formula & symmetry & system & theory & remark & result \\
\hline
zinc-blende GaAs & F-43m & S on As's site next to Sn on Ga's site, charge 0, atom: Sn with 3 As at 2.68 to 2.69 Å and 1 S at 3.13 Å, part of the defect & PBEsol ΔSCF on r2SCAN geometries & such values missed their lab check, which had only other elements; one k-point can split like atoms by about 0.3 eV & ΔEB(Sn 3d) relative to Sn_Ga (q = +1) -1.18 eV \\
monoclinic Ga2O3 & - & substitutional Ca impurity at the Ga site adjacent to a substitutional Sn impurity at the Ga site (Ca_Ga–Sn_Ga), charge 0, on the Ga site with 6 O at 1.94 to 2.07 Å, atom: Sn with 6 O at 2.02 to 2.12 Å, part of the defect & PBEsol ΔSCF on r2SCAN geometries & such values missed their lab check, which had only other elements & ΔEB(Sn 3d) relative to Sn_Ga (q = +1) -0.40 eV \\
CuAu-I ordered InGaAs2 & P-4m2 & Sn on In's site next to a vacancy of As, In and Ga in alternate (001) planes (the real alloy is mostly random), charge 0, atom: Sn with 3 As at 2.66 to 2.73 Å and 1 In at 3.23 Å, part of the defect & PBEsol ΔSCF on r2SCAN geometries & such values missed their lab check, which had only other elements; one k-point can split like atoms by about 0.3 eV; less sure, as charge may have moved towards the hole & ΔEB(Sn 3d) relative to Sn_In (q = +1) -0.91 eV \\
diamond (C) & - & substitutional Mg adjacent to substitutional Sn (Mg_C–Sn_C), charge 0, atom: Sn with 6 C at 1.97 to 2.32 Å and 1 Mg at 2.26 Å, part of the defect & PBEsol ΔSCF on r2SCAN geometries & such values missed their lab check, which had only other elements; one k-point can split like atoms by about 0.3 eV & ΔEB(Sn 3d) relative to Sn_C (q = 0) -0.15 eV \\